DFT results

| Compound | Symmetry | Method | Result |
|---|---|---|---|
| SrYbHf2O6 | R3 | r²SCAN+rVV10 | density 8.93 g/cm³; energy above competing phases 29 meV/atom; cohesive energy 7.15 eV/atom |
| K2Cr3SbO8 | C2/m | r²SCAN+U | density 4.07 g/cm³; energy above competing phases -16 meV/atom |